With HISS, we obtain for an O vacancy in amorphous InGaZnO4 of low density (5.53 g/cm³) (168-atom sample no. 6) (remark: a learned potential made the glass; not checked against measurements; corrected for the glass's own relaxation) a (+2/0) charge transition level below the conduction band minimum, between the most stable site of each charge state of 0.37 eV.
Calculations on the band of the bend of OH bonded to Hf and Si (mixed with the bend of OH bonded to Si; motion of the slab's own bonds; the higher in wavenumber of 2 such; 2 modes per cell) at the reacting site before the step Hf-O-H* + HfCl4 → Hf-O-HfCl3* + HCl (earlier: HfCl4 binds at O-H and loses Cl as HCl, then H2O replaces the grafted group's Cl with OH, releasing HCl (three times)) on SiO2(101) (α-cristobalite, 4.9 single silanols/nm²) (A_cell = 1.6 nm²) with rev-vdW-DF2 (remark: not checked against measurements) yield a surface-normal component of the infrared intensity per cell of 18 km/mol.